DFT results

formula, case, theory, remark, "Hf 4f7/2 core ionization energy (relative to the vacuum level of the surface with no adsorbate, calibrated using one experimental peak) [eV]"
bare monoclinic HfO2(001), "surface Hf atom (bonded to 6 O, and to Cl of the adsorbate; 1.2 Å below the adsorbate-free surface's top heavy atom; one of 2 alike) beside reacted BCl3 (split into BCl2 (on Hf and O) and Cl (on Hf)), coverage 0.95 per nm²", PBEsol ΔSCF on r2SCAN+rVV10 geometries, "its lab check passed, but had no case like this; the surface is metastable, as it has a lower form; its calibration, in a metal, may not carry over; other products may be lower; less sure for a transition metal in a compound", 21.85
α-cristobalite SiO₂(101) surface with 4.9 single silanol groups per nm², "Hf atom (in C6H21HfN3O4Ta; bonded to 3 N and O) of the adsorbed product of the step Ta-O-H* + Hf(NMe2)4 → Ta-O-Hf(NMe2)3* + HNMe2 (earlier: TaCl5 binds at O-H and loses Cl as HCl, then H2O replaces the grafted group's Cl with OH, releasing HCl (four times)), coverage 0.61 per nm²", HSE06 ΔSCF on r2SCAN+rVV10 geometries, "its lab check passed, but had no case like this; its calibration, in a metal, may not carry over; the product may have lower forms; less sure for a transition metal in a compound", 20.63